Au1 Ni1 Pd2 (110) surface [P4/mmm], 3.9 Å film by GGA-PBEsol → surface energy per unit area 1.81 J/m^2
Nb1 O10 V3 [Pm] by HSE → calculated largest E$_g$ near the Fermi energy 3.328 eV, calculated E$_{LUMO}$ − E$_{HOMO}$ 3.328 eV
FeMn2S4 [Cm], neutral Mn vacancy (4-fold site), 28-atom cell by r²SCAN → density of electronic states g(E) within roughly 0.4 eV on either side of the Fermi level 0.390 states/eV per atom, degree of spin polarisation around E$_F$ 59.67 %, total spin moment m$_s$ of the cell 2.557 Bohr magnetons, maximum site-projected spin moment 4.011 Bohr magnetons
Lu3 Ni2 Ru4 Y3 [I4/mmm] by r²SCAN → shear sound speed (polycrystalline) 2.334 km s⁻¹, θ$_D$ from elastic constants 292.5 K
As1 C2 Hf4 Te1 (11$\bar{2}$0) surface [P$\bar{6}$m2], 6.9 Å film by GGA-PBEsol → surface energy per unit area 2.11 J/m^2
Hf1 Mo1 Nb2 (110) surface [P4/mmm], 9.1 Å film by GGA-PBEsol → density of electronic states g(E) within roughly 0.2 eV on either side of the Fermi level 1.017 states/eV per atom
Al1 In3 Sb4 [Cm], point defect Sn$_{Sb}$ (site 7 of 8), 1 in 16 by r²SCAN → substitution energy 0.95 eV
Au4 Ti3 Zr1 [P4mm] by BEEF-vdW → density of electronic states g(E) within roughly 0.4 eV on either side of the Fermi level 0.624 states/eV per atom
Ag2 La1 Y1 [P4/mmm] by PET-OMat-S (machine-learned potential) → lowest zone-centre optic mode frequency (negative when imaginary) 63.33 cm^-1
Cu1 Hf1 N1 S1 (11$\bar{2}$0) surface [R$\bar{3}$m], 3.6 Å film by HSE → calculated E$_g$ 1.90 eV
N1 O1 Zr6 [R32], point defect C$_{O}$, 1 in 4 by vdW-DF3-opt2 → density of electronic states g(E) within roughly 0.4 eV on either side of the Fermi level 0.789 states/eV per atom
InGa2AlO6 [R-3] by SevenNet-l3i5 (machine-learned potential) → mean atomic volume 10.9 Å^3/atom